Task: estimate the LAK on r2SCAN geometries result for an O atom (bonded to 1 In and 2 Ga; 3.95 Å from the defect) at interstitial H (charge +1; as a hydroxyl; nearest metals Zn at 2.4 Å, In at 2.5 Å, Zn at 2.8 Å, Zn at 2.9 Å and Ga at 3.2 Å) in low-density non-crystalline InGaZnO4 (mass density 4.75 g/cm³) (remark: such values missed their lab check; a learned potential made the glass; includes a lasting rearrangement of the glass).
Answer: C_Q(¹⁷O) 5.68 MHz

Q: What does r2SCAN meta-GGA give for substitutional rhodium on an nickel site in a-Ni50Zr50 (mean of the per-site values) (remark: this method missed its lab check; a learned potential made the glass; only 1 site gave a value; sites were chosen for an easy hop of the host's atom)?
A: The ΔQ relative to Ni self-diffusion (ΔEm − Eb, vacancy mechanism, Eb > 0 for attraction) is -0.01 eV.

Q: What does r2SCAN+rVV10//rev-vdW-DF2 give for the CCHCHCHCCHC adsorbate on Ir(111) (remark: the same calculation in rev-vdW-DF2 missed its lab check)?
A: The formation energy ΔEf with respect to gaseous CH4 and H2 is 7.07 eV.

Task: estimate the RPBE//rev-vdW-DF2 result for the surface reaction CH2C(C)C_ads → CHC(C)C_ads + H_ads on single-crystal Ru(10-15).
Answer: activation energy (Ea) relative to the adsorbed reactant state 1.22 eV

Q: What does LAK give for O on N's site in a stack of amorphous ZrO2 between TiN(001) electrodes with 5.2 more O per nm² (topmost electrode plane facing the oxide at interface 1, 5 Ti ligands, Ns = 8.6×10¹³ cm⁻²) (remark: one site in one model; not checked against measurements)?
A: The formation energy with EF at the electrode Fermi level, relative to O2 and N2 molecules is -2.69 eV.

Task: estimate the rev-vdW-DF2 result for WHCp2 adsorbed on W(110).
Answer: shortest W-W bond length at the adsorbate/surface interface 2.64 angstrom, shortest C–W bond length between adsorbate and surface 2.20 angstrom, shortest H–W bond length between adsorbate and surface 1.90 angstrom, d_max(W-C) within the adsorbate 2.41 angstrom, max. C-C bond length (adsorbate) 1.51 angstrom and intramolecular W–H bond length of the adsorbed species 1.83 angstrom

Task: estimate the ωB97M-V//r2SCAN+rVV10 result for the reaction OH* + aniline → NHPh* + H2O on (OH + H)/Si(100)-(2×1) (1 OH and 1 H per dimer, all OH on the same side of the row) (1.18 nm² surface unit cell) (remark: r2SCAN+rVV10 missed its lab check on barriers).
Answer: energy barrier with respect to the adsorbed state 1.52 eV and apparent activation energy relative to the separated reactants 0.74 eV

Task: estimate the ωB97X-D3(BJ) result for gaseous GaHCl⁻ (singlet, anion of: chlorohydridogallium).
Answer: harmonic vibrational wavenumber (mode 1 of 3, in increasing order) 248 cm^-1, harmonic vibrational wavenumber (mode 2 of 3, in increasing order) 598 cm^-1 and harmonic vibrational wavenumber (mode 3 of 3, in increasing order) 1387 cm^-1

Task: estimate the dielectric-dependent range-separated hybrid r2SCAN result for Bi on Ga's site in free-standing monolayer GaSe (remark: such values missed their lab check).
Answer: (2+/1+) charge transition level above the VBM 0.40 eV, (2+/1+) charge transition level below the CBM 3.34 eV, (+2/+1) charge transition level relative to the vacuum level -6.39 eV, (1+/0) charge transition level above the VBM 1.03 eV, (1+/0) charge transition level below the CBM 2.71 eV and (+1/0) charge transition level relative to the vacuum level -5.76 eV

Task: estimate the ωB97M-V/SMD//B3LYP-D4 with 12 explicit outer waters result for Ni(C7H5O2)(H2O)5⁺ (aq) (octahedral, triplet, ligand bound by 1 carboxyl O; ligand, in any protonation state: benzoate).
Answer: total IAO charge of the explicit outer hydration shell 0.34 e

Q: What does HSE06 hybrid DFT give for monoclinic (P21/c) Hf0.75Zr0.25O2 with Ba on 3.12% of the cation sites and compensating vacancies on 1.56% of the O sites (stress-free, one quasi-random Hf23Zr8BaO63 cell)?
A: The mean strain-clamped static permittivity, electronic plus ionic is 18.0, the lowest principal static κ at fixed strain is 15.3, the intermediate principal value of the clamped static dielectric tensor is 18.9 and the largest principal static εr at constant strain is 19.7.

Task: estimate the binary-encounter-Bethe (BEB) theory on Hartree-Fock orbitals with an ωB97M-V threshold result for gaseous SiCl2 (name: silicon dichloride).
Answer: total electron ionization (EI) cross-section maximum 9.33 Å²